TlU2O6 (Fm-3m) by DFT-r2SCAN (remark: the magnetic order is undecided) => magnetic moment 0.11 Bohr magnetons per atom
zirconium cobalt germanide ZrCo6Ge6 (P6/mmm) by DFT-PBE => magnetic moment 0.00 Bohr magnetons per atom
strontium silver oxide SrAg6O8 (C2/m) by DFT-r2SCAN => magnetic moment 0.00 Bohr magnetons per atom
potassium sodium lead selenide KNaPb2Se3 (Cc) by r2SCAN+rVV10 => magnetic moment 0.00 Bohr magnetons per atom
europium molybdenum nitride EuMoN3 (Pm-3m) by DFT-PBE => magnetic moment 1.22 Bohr magnetons per atom
Gd2Co2GeC (Immm) by DFT-r2SCAN (remark: the magnetic order is undecided) => magnetic moment 0.00 Bohr magnetons per atom
H2SiO (P2_1/m) by r2SCAN+D4 => magnetic moment 0.00 Bohr magnetons per atom
potassium thallium tin sulfide KTlSn2S6 (P1) by r2SCAN+rVV10 => magnetic moment 0.00 Bohr magnetons per atom
AgGeI3 (P3m1) by r2SCAN+D4 => magnetic moment 0.00 Bohr magnetons per atom
NiC2N4H2 (nickel hydrogencyanamide) (Pnnm) by r2SCAN+rVV10 => magnetic moment 0.22 Bohr magnetons per atom
Ag3PO4 (silver phosphate) (R3m) by DFT-r2SCAN => magnetic moment 0.00 Bohr magnetons per atom
barium yttrium palladium oxide BaY2PdO5 (P4/mbm) by r2SCAN+rVV10 => magnetic moment 0.00 Bohr magnetons per atom
V3Fe2Ge3B (P6_3/mcm) by DFT-PBEsol (remark: the magnetic order is undecided) => magnetic moment 0.00 Bohr magnetons per atom
thallium iron bromide TlFeBr3 (Imma) by DFT-r2SCAN => magnetic moment 0.00 Bohr magnetons per atom
NaLuCdF6 (P3) by PBE0 => magnetic moment 0.00 Bohr magnetons per atom
magnesium nickel oxide MgNi4O5 (R-3m) by r2SCAN+U => magnetic moment 0.00 Bohr magnetons per atom
NaHSe (sodium hydrogen selenide) (Ama2) by DFT-r2SCAN => magnetic moment 0.00 Bohr magnetons per atom
Ni2SbTe2 (P6_3/mmc) by DFT-PBE => magnetic moment 0.00 Bohr magnetons per atom
cesium sodium cerium fluoride Cs5Na4Ce3F18 (P2_1) by r2SCAN+U (remark: the magnetic order is undecided) => magnetic moment 0.10 Bohr magnetons per atom
NaPuBi2 intermetallic (P4/mmm) by DFT-HSE06 => magnetic moment 1.49 Bohr magnetons per atom
scandium copper silicide ScCuSi (Pnma) by DFT-r2SCAN => magnetic moment 0.00 Bohr magnetons per atom
GeAs4Te7 (C2/m) by optB86b-vdW => magnetic moment 0.00 Bohr magnetons per atom
lithium manganese fluoride LiMn2F6 (C2/c) by DFT-PBE => magnetic moment 0.00 Bohr magnetons per atom
CsNbBr3Cl3 (R3m) by HSEsol => magnetic moment 0.00 Bohr magnetons per atom
HgAu2(CN)4 (C2/m) by r2SCAN+rVV10 => magnetic moment 0.00 Bohr magnetons per atom
CaU4O13 (P-1) by DFT-r2SCAN => magnetic moment 0.00 Bohr magnetons per atom
lanthanum manganese cobalt boride LaMn3Co9B6 (R3m) by DFT-r2SCAN => magnetic moment 0.30 Bohr magnetons per atom
UFeNiSi2 (P4/nmm) by DFT-r2SCAN => magnetic moment 0.00 Bohr magnetons per atom
cesium magnesium iron telluride CsMgFeTe3 (Cmcm) by r2SCAN+rVV10 => magnetic moment 0.00 Bohr magnetons per atom
potassium ruthenium phosphide K3Ru4P5 (Cmcm) by r2SCAN+rVV10 => magnetic moment 0.00 Bohr magnetons per atom
CsMnCl3 (cesium manganese chloride) (P6_3/mmc) by r2SCAN+U => magnetic moment 0.00 Bohr magnetons per atom
magnesium nickel oxide MgNiO3 (R-3) by r2SCAN+U => magnetic moment 0.00 Bohr magnetons per atom